With PBE, we obtain for ZnNiGd [#189] a largest atomic magnetic moment of 6.96 μ_B, a μ_0M of 0.00 T, a modulus of the electron spin polarization P(E_F) of 0.0 % and an energy advantage of parallel spin alignment over the best alternative arrangement of -10 meV per magnetic atom.

With r2SCAN+U+rVV10, we obtain for W2MnCl8 [#10] a largest atomic magnetic moment of 4.45 μ_B, a μ_0M of 0.00 T and an energy advantage of parallel spin alignment over the best alternative arrangement of -30 meV per magnetic atom.

With r2SCAN, we obtain for MnCuO3F [#74] a largest atomic magnetic moment of 2.37 μ_B, a μ_0M of 0.00 T, a modulus of the electron spin polarization P(E_F) of 0.0 % and an energy advantage of parallel spin alignment over the best alternative arrangement of -5 meV per magnetic atom.

Calculations on CuNi3Mn4P4 [#215] with r2SCAN yield a largest atomic magnetic moment of 3.75 μ_B, a μ_0M of 1.19 T, a modulus of the electron spin polarization P(E_F) of 100 % and an energy advantage of parallel spin alignment over the best alternative arrangement of 121 meV per magnetic atom.